First-principles data

PET-OMAD-S+D3(BJ) (machine-learned potential) predicts that TaMoReSe6 (Cm) (remark: without LO-TO splitting) has a maximum zone-center phonon frequency (no LO-TO splitting) of 331 cm^-1. PBEsol gives SrZnSn2 (P21/m) (remark: without LO-TO splitting) a maximum zone-center phonon frequency (no LO-TO splitting) of 203 cm^-1. PBEsol gives Ti3In2Se6 (C2/m) (remark: without LO-TO splitting) a maximum zone-center phonon frequency (no LO-TO splitting) of 321 cm^-1. PBEsol predicts that Ca2AgAuAs2 (P-6m2) (remark: without LO-TO splitting) has a maximum zone-center phonon frequency (no LO-TO splitting) of 230 cm^-1. rVV10 predicts that NbWSSe3 (Pmn21) (remark: without LO-TO splitting) has a maximum zone-center phonon frequency (no LO-TO splitting) of 358 cm^-1. EAM (force field) predicts that Pt7Ag4 (C2/m) (remark: without LO-TO splitting) has a maximum zone-center phonon frequency (no LO-TO splitting) of 200 cm^-1. PET-OMat-S (machine-learned potential) predicts that BaSr2Zn4 (Immm) (remark: without LO-TO splitting) has a maximum zone-center phonon frequency (no LO-TO splitting) of 138 cm^-1. PET-OMat-S (machine-learned potential) predicts that CaYRh4Sn2 (P-6m2) (remark: without LO-TO splitting) has a maximum zone-center phonon frequency (no LO-TO splitting) of 196 cm^-1.